First-principles data

Cu3WAs2 (space group P-4m2), on the lattice of CrCu3As2 by GGA-PBEsol → min. optical phonon freq. at Γ (imag. as negative) 77.34 cm⁻¹
ordered Al0.5Ga1.5SiO5 (space group Pnn2, #34) by r²SCAN → enthalpy of formation -2.6 eV per atom
Nb3Pd intermetallic (space group Cmmm, #65) by LDA → volume 16 Å3/atom
scandium titanium oxide (Sc2TiO5) (space group Cmcm, #63) by r²SCAN (remark: without LO-TO splitting) → highest optical phonon frequency at Γ 780 cm⁻¹
rubidium lithium antimonide (Rb2LiSb) (space group Cmcm, #63) by SevenNet-0+D3(BJ) (machine-learned potential) → volume 38 Å3/atom
B2 NiMn (space group Pm-3m, #221), +0.8% strain applied along the [110] axis by HSEsol → min. optical phonon freq. at Γ (imag. as negative) 259.9 cm⁻¹
CaHgI2 (space group R-3m), +3% biaxial strain in the (11-20) plane by GGA-PBEsol → volume 42 Å3/atom
Ca3In2Sn intermetallic (space group Cmmm, #65) by r²SCAN → a-axis length 5.460 Å, lattice constant b 16.77 Å, lattice parameter c 3.711 Å, density ρ 4.579 g/cm3, mean NN distance 3.266 Å